r2SCAN+rVV10 run on 1L SnSiSeTe (SnS-type, top Si/Te, bottom Sn/Se), lowest of a structure search in a 3×1 supercell, clamped to the polar lattice, symmetry P1 (remark: not checked against measurements; the gap closes away from the polar form, so it's sensitive to the k-mesh; only roughly relaxed, and may have returned to the polar or another known form) finished: E_tot w.r.t. the polar form = 15.00 meV per 4-atom cell
HSE06 on r2SCAN+rVV10 geometries run on an SnS-type monolayer of SnGeTe2 (Ge and Te above, Sn and Te below), in a form with no polar shift, on the polar form's lattice (remark: not checked against measurements) finished: E_tot w.r.t. the polar form = 130.16 meV per 4-atom cell
r2SCAN+rVV10 run on single-layer GeS with the SnS-type structure, at +4% strain along the zigzag axis with the other axis held, in a form that is relaxed from a start with the two planes slid opposite ways, and the metals close together between the chalcogens, on the polar form's lattice (remark: not checked against measurements) finished: E_tot w.r.t. the polar form = 3.32 meV per 4-atom cell
PBEsol run on an SnS-type monolayer of SnGeSeTe (Ge and Te above, Sn and Se below), in a form with no polar shift, on its own relaxed lattice (remark: not checked against measurements) finished: E_tot w.r.t. the polar form = 1.98 meV per 4-atom cell
PBEsol run on an SnS-type monolayer of Sn2SSe (Sn and S above, Sn and Se below), in a form with the polar displacement turned along the zigzag axis, on the polar form's lattice (remark: not checked against measurements) finished: E_tot w.r.t. the polar form = 8.37 meV per 4-atom cell